Computed values

Compound & System & Functional & Remark & Result \\
\hline
N$_2$H$_4$* dissociation to 2 NH$_2$* on Rh(111) & - & r²SCAN+rVV10//rev-vdW-DF2 & the same calculation in rev-vdW-DF2 missed its lab check; the slab's lower magnetic state isn't used & energy barrier for the surface reaction from the adsorbed initial state 0.49 eV; E$_{TS}$ − E(gas-phase reactant) -1.28 eV \\
α-moly disilicide & Al$_{\mathrm{Mo}}$ center & r2SCAN & not checked against measurements & lowest eigenvalue of the elastic dipole tensor (positive for lattice expansion) 0.3 eV; P$_2$, elastic dipole tensor eigenvalue with P$_1$ ≤ P$_2$ ≤ P$_3$ (positive for expansion) 6.1 eV; largest principal value of the elastic dipole tensor (positive for lattice expansion) 6.1 eV \\